CuPd₂V in P4/mmm
functional: LAK
remark: doubtful: it includes the strain energy of another functional's geometry
heat of formation: -0.08 eV per atom

Cu2Ga2STe3 in C2
functional: DSH+SOC
theoretical lowest direct band-gap energy E_dir: 1.614 eV